reaction Ru(Me-amd)* → Ru(CH3NC(CH3)NCH2)* + H* on Ru(0001), Me-amd: N,N'-dimethylacetamidinate by optB88-vdW//rev-vdW-DF2 (remark: this method puts whole depositions too far uphill) => ΔE_rxn (species adsorbed separately) -0.28 eV
the reaction MoF5* + Zn* → MoF4* + ZnF* on Mo(110) by rev-vdW-DF2 (remark: this method puts whole depositions too far uphill) => ΔE_rxn (species adsorbed separately) -0.31 eV
the reaction NH2N* → NHN* + H* on Ir(111) by r²SCAN+rVV10//rev-vdW-DF2 (remark: not checked against measurements) => ΔE_rxn (species adsorbed separately) -0.10 eV
bare TiN(100), reaction WCl5 → WCl4* + Cl* at a full inhibitor layer of acetylacetone (enol) (bound by Hacac → C5H7O2* + ½ H2; 3.4 per nm²), less one molecule per cell,, 1.78 nm² cell by r²SCAN+rVV10 (remark: not checked against measurements) => energy change of reaction from isolated reactants to adsorbed products -4.22 eV
methylated amorphous SiO2 with 2.8 Si-CH3/nm² and 1.4 OH/nm² (model of SiOCH), reaction [C2H3O2]* + Ru(EtCp)(NC4H4) → EtCp* + [C2H3O2]Ru(NC4H4) (Ru(EtCp)(NC4H4) = (ethylcyclopentadienyl)(pyrrolyl)ruthenium) at a full inhibitor layer of acetic acid (bound by AcOH + OH* → C2H3O2* + H2O; 0.7 per nm²), in-plane cell area 1.45 nm² by optB88-vdW//r²SCAN+rVV10 (remark: not checked against measurements; one patch of a glass that a learned potential made; the slab may have a lower form) => overall energy change of reaction from isolated reactants to isolated products 2.55 eV
TaN(10-11) surface reaction Ta(NH3)I2* → Ta(NH3)I* + I* (ε phase, N-terminated slab) by rev-vdW-DF2 (remark: this method puts whole depositions too far uphill) => ΔE_rxn (species adsorbed separately) -0.13 eV
the reaction CCHCHCHCCHC* → CHCCHCHCHC* + C* on Rh(211) by RPBE//rev-vdW-DF2 (remark: not checked against measurements) => ΔE_rxn (species adsorbed separately) -0.39 eV
surface step WOCl4* + Zn* → WOCl3* + ZnCl* on the (110) face of tungsten by rev-vdW-DF2 (remark: this method puts whole depositions too far uphill) => ΔE_rxn (species adsorbed separately) -0.69 eV